First-principles data

| compound | symmetry | system | theory | remark | result |
|---|---|---|---|---|---|
| ZnPdIrCa2 | No. 44 | - | r²SCAN | - | minimum Ir–Zn interatomic distance 2.51 Å; minimum Pd–Zn interatomic distance 2.62 Å; minimum Ca–Pd interatomic distance 3.00 Å |
| IrMgSr3O6 | No. 167 | T/K = 600 | r²SCAN | - | median MFP of heat-carrying phonons 7.2 nm; median group velocity of heat-carrying phonons 2.9 km/s; median relaxation time of heat-carrying phonons 2.2 ps |
| α-AgMgSb | - | - | r²SCAN | - | ε(0) 31.7 |
| SnRhNb half-Heusler | - | hole carriers | HSE06+SOC | - | thermoelectric power (TEP) at 600 K with doping of 1e+18 per cubic centimetre 743 uV/K; thermoelectric power (TEP) at 600 K with doping of 1e+19 per cubic centimetre 545 uV/K; thermoelectric power (TEP) at 600 K with doping of 1e+20 per cubic centimetre 355 uV/K; thermoelectric power (TEP) at 600 K with doping of 1e+21 per cubic centimetre 199 uV/K |
| IrPtCaO6 | No. 163 | T/K = 600 | r²SCAN | - | median heat-carrier speed in the most thermally conductive direction 2.1 km/s; median heat-carrier lifetime in the most thermally conductive direction 6.4 ps |
| Bi7O5F11 | No. 5 | conduction-band electrons | r²SCAN+SOC | - | (S²σ/τ)_max at T = 300 K 5.5 ×10¹⁰ W/(m K² s); (S²σ/τ)_max at T = 600 K 9.6 ×10¹⁰ W/(m K² s); (S²σ/τ)_max at T = 900 K 12 ×10¹⁰ W/(m K² s) |
| MnBi2F12 | No. 1 | - | r²SCAN+U | without LO-TO splitting | highest-frequency Γ mode without LO–TO splitting 691 cm^-1 |
| ScYBa2S5 | No. 36 | - | r²SCAN+rVV10 | - | Ba root mean square displacement (1D RMSD) at 298 K 0.098 Å; Y root mean square displacement (1D RMSD) at 298 K 0.087 Å; Sc root mean square displacement (1D RMSD) at 298 K 0.098 Å; S root mean square displacement (1D RMSD) at 298 K 0.097 Å |